| formula | symmetry | method | ε′(633 nm) | imaginary permittivity ε″ at 633 nm |
|---|---|---|---|---|
| La2CuSi3 | Fmmm | r²SCAN | 2.3 | 18 |
| C15 SrPt2 | - | r²SCAN | -9.4 | 19 |
| DyHg | No. 221 | r²SCAN | 2.0 | 16 |
| Zr2NiRh5 | No. 55 | r²SCAN | 2.4 | 16 |
| SrMgInSn2 | No. 119 | r²SCAN | 2.6 | 20 |
| Sc2Pd9Bi | P4/mmm | r²SCAN | 10 | 29 |
| CaNiPdGa2 | No. 119 | r²SCAN | -8.3 | 14 |
| WPd9Zn2 | P4/mmm | r²SCAN | -12 | 32 |
| wurtzite HgS | - | r2SCAN+rVV10 | 7.8 | 2.8 |
| Ba2Ca | R-3m | r²SCAN | -6.4 | 9.6 |
| HfAg4 | No. 87 | r²SCAN | -6.3 | 23 |
| AuGeSe | Pca21 | r²SCAN | 4.3 | 24 |
| CoRuRh2 | No. 123 | r²SCAN | -28 | 37 |
| Y4PdAg2Al | No. 166 | r²SCAN | -2.1 | 10 |
| Ti2VRh9 | P4/mmm | r²SCAN | -0.56 | 49 |
| CoAl2 | No. 70 | r²SCAN | 1.7 | 14 |